DFT results

[r2SCAN+rVV10] clausthalite (PbSe), lithium substituting for lead: distance from the Li atom to its nearest neighbour, Se (charge -1) = 2.93 Å, displacement of the Li atom from the lattice site (charge -1) = 0.04 Å